{"formula": "rutile germanium oxide", "sg": "P42/mnm", "case": "V_Ge defect, charge -2, spin 1, about Ci symmetry, nucleus: Ge with 6 O at 1.87 to 1.94 Å, 3.27 Å from the atom with the most spin, mean of 2 alike", "xc": "PBEsol on HSE06 geometries", "remark": "the isotropic part lacks core polarization", "isotropic component of the germanium-73 hyperfine tensor [MHz]": 0.86, "anisotropic ⁷³Ge hyperfine coupling constant b (A∥ = a + 2b) [MHz]": -0.03}